Simulation summary

LDA gives a film with its surfaces parallel to the (010) planes of FeCoSi (about 7 Å thick, with Hf for the outermost Co) a density of states within about 0.2 eV of the Fermi energy of 0.898 states/eV per atom, a spin polarization near E_F of -23.03 % and a largest atomic spin magnetic moment of 1.747 Bohr magnetons.
r2SCAN gives the (110) surface of Sc4RuPd3 (space group P4/mmm) (4.5 Å film) (remark: doubtful) a density of states within about 0.2 eV of the Fermi energy of 0.701 states/eV per atom.
HISS gives Sn2ZrF8 (space group #12) a calculated band-gap energy of 5.42 eV.
PBEsol gives the (11-20) face of ZrAuCu (space group #187) (8.9 Å film) a surface formation energy of 2.07 J/m2.